Simulation summary

melt-quenched amorphous InGaZnO4 (quench rate 3 K/ps), O atom (bonded to 2 In and 2 Zn; 3.95 Å from the defect) at interstitial H (charge -1; as a hydroxyl; nearest metals Ga at 2.4 Å, In at 2.5 Å, In at 2.8 Å, In at 3.2 Å and Zn at 3.3 Å) by r²SCAN (remark: such values missed their lab check; a learned potential made the glass; it may ionize in a larger cell; metals trap two of the electrons, and in HSE06 such forms are almost never as stable as charge +1; includes a lasting rearrangement of the glass) -> ¹⁷O QCC (C_Q) 1.23 MHz, electric-field-gradient (EFG) asymmetry η 0.60